First-principles data

Formula & Symmetry & Method & Formation energy [eV/atom] \\
\hline
hexagonal ordered In$_{0.25}$Ga$_{0.75}$Te & P6$_{3}$mc, hexagonal & r2SCAN+rVV10 & -0.41 \\
tetragonal Sc$_{2}$Mg$_{2}$Ir$_{4}$B & I4/mmm, tetragonal & r²SCAN & -0.74 \\
monoclinic FeNiGe & P2$_{1}$/m, monoclinic & r²SCAN & -0.12 \\
tetragonal IrPd$_{3}$Pt$_{12}$ & P4/mmm, tetragonal & r²SCAN & 0.00 \\